DFT results

With r²SCAN, we obtain for the Ga_Cu⁰ defect (4-fold site) in tetragonal intermetallic YCu₂Ga₂ (space group P4/nmm) (30-site supercell) an average outward breathing displacement of the defect's nearest neighbours of 0.091 Å and a displacement d_max of the most displaced host atom of 0.093 Å. With PET-OMAD-S+D3(BJ) (machine-learned potential), we obtain for monoclinic cesium lead cadmium selenide Cs₂PbCd₂Se₄ (space group C2/m) a Voigt–Reuss–Hill shear modulus of 16.38 GPa, an isotropic Young's modulus in the Voigt–Reuss–Hill (VRH) scheme of 41.55 GPa, a maximum zone-centre phonon frequency ω_max of the modelled cell of 203.2 1/cm, a Hill-averaged Poisson ratio of 0.269, a longitudinal wave velocity of the polycrystalline aggregate of 2.878 km/s and a vt (polycrystal) of 1.619 km/s. Calculations on InSbTe3 (space group Pnma) with r2SCAN+D3(BJ) yield a unit-cell edge length a of 10.89 Å, a lattice parameter b of 4.401 Å, a lattice parameter c of 14.58 Å, a mass per unit volume of 5.885 g/cc, an avg. NN distance rNN of 2.774 Å and a mean interlayer spacing ⟨d⟩ of 7.291 Å. With LDA, we obtain for tetragonal trititanium aluminide (space group I4/mmm) a density of states N(E) averaged over approximately EF ± 0.2 eV of 1.079 states/eV per atom and a Fermi velocity averaged over the Fermi surface of 2.127 10⁵ m/s. Calculations on the In_Zn defect (site 1 of 2) in tetragonal intermetallic Mg₈LaZn₄ (space group I4/mmm) (1 out of 16) with GGA-PBEsol yield a unit-cell edge length a of 9.753 Å, a lattice parameter c of 5.521 Å, an average bond length at the dopant site (10 nearest neighbors) of 2.946 Å and a change in cell volume per atom of 1.032 %. Calculations on monoclinic Rh₂Mn₂Ba₂As₃P (space group C2) with GGA-PBEsol yield a mass per unit volume of 7.127 g/cc, an avg. NN distance rNN of 2.512 Å, a unit-cell edge length a of 5.669 Å, a lattice parameter b of 12.26 Å, a lattice parameter c of 5.674 Å and a conventional unit cell angle β of 90.26 degrees. Calculations on monoclinic lead cadmium sulfide Pb₅CdS₆(0 1 0) (space group C2/m) (slab thickness = 12.3 Å) with r²SCAN yield a surface energy of 0.35 J m⁻². With optB88-vdW, we obtain for the Tl_Hg defect in trigonal magnesium mercury zinc telluride Mg₃HgZn₂Te₆ (space group P3m1) (1 out of 4) (remark: doubtful: it includes the strain energy of another functional's geometry) a substitution energy of 0.46 eV. Calculations on monoclinic TlHF₂ (space group C2/m) with GGA-PBEsol yield a mean atomic volume of 19.1 Å³ per atom. Calculations on Ce substituting for Mo in Mo (space group Im-3m) (1 in 32) with WC (remark: doubtful) yield a density of states N(E) averaged over approximately EF ± 0.4 eV of 0.682 states/eV per atom. With r²SCAN, we obtain for the Nb_Ti defect in hexagonal intermetallic Ti₃Ir₂In₃ (space group P6̄2m) (1 out of 9) a unit-cell edge length a of 7.362 Å, a lattice parameter c of 3.020 Å, an average bond length at the dopant site (12 nearest neighbors) of 2.924 Å and a change in cell volume per atom of 0.438 %. Calculations on the Pd_Ge defect in diamond-cubic germanium (1 out of 54) with r²SCAN yield a calculated HOMO-LUMO gap of 0.000 eV. With r²SCAN, we obtain for rhombohedral intermetallic Ag₅Cu₂(112̄0) (space group R3̄m) (slab thickness = 5.6 Å) a surface energy of 1.14 J m⁻². With GGA-PBEsol, we obtain for the P_Se defect (site 2 of 3) in monoclinic Ba₆SSe₅ (space group C2/m) (1 out of 15) a total spin magnetic moment of the cell of 1 μB and a highest spin moment of any atom of 0.606 μB. With r2SCAN+SOC, we obtain for the Ta_Ti defect in tetragonal Zn₂Co₂Ir₂TiHf (space group P4̄m2) (1 out of 4) a density of states N(E) averaged over approximately EF ± 0.4 eV of 0.456 states/eV per atom. With v2-sregTM, we obtain for tetragonal intermetallic Cr₃Mn₄ (space group I4/mmm) a density of states N(E) averaged over approximately EF ± 0.2 eV of 1.177 states/eV per atom. Calculations on rhombohedral ZnHg₃Se₂Te₂(112̄0) (space group R3m) (slab thickness = 11.0 Å) with r²SCAN yield an IP of 5.31 eV. Calculations on cubic chromium aluminum telluride Cr₄AlTe₈ (space group F4̄3m) with MACE-MPA-0 (machine-learned potential) yield a frequency of the lowest Γ-point optical mode (negative values denote imaginary frequencies) of 54.80 1/cm. With r2SCAN+SOC, we obtain for the N_C defect (site 2 of 7) in monoclinic titanium hafnium niobium carbide TiHf₅NbC₇ (space group Cm) (1 out of 21) (remark: doubtful: it includes the strain energy of another functional's geometry) a substitution energy of -1.98 eV. With HSE, we obtain for β-NaFeO2-type cadmium germanium nitride(0 1 0) (slab thickness = 13.7 Å) a calculated Eg of 2.14 eV. Calculations on tetragonal intermetallic TaW₆(1 0 0) (space group I4/mmm) (slab thickness = 7.9 Å) with r²SCAN yield an avg. NN distance rNN of 2.653 Å, a film thickness measured between the outermost atomic centers of 6.212 Å and a shortest nearest-neighbor distance of 2.577 Å. With GGA-PBEsol, we obtain for a vanadium dopant on a tantalum site (site 2 of 2) in orthorhombic tantalum(V) nitride (1 out of 18) a calculated maximum bandgap in the neighbourhood of the Fermi energy of 0.988 eV and a calculated HOMO-LUMO gap of 0.988 eV. With GGA-PBEsol, we obtain for orthorhombic intermetallic Pt₅Sn (space group Cmmm) (remark: without LO-TO splitting) a highest Γ-point phonon frequency of 183 1/cm. Calculations on Re substituting for Mn in MnAu2Al (space group P4/mmm) (1 in 8) with r²SCAN (remark: not the ground state; doubtful) yield a substitution energy of 2.49 eV.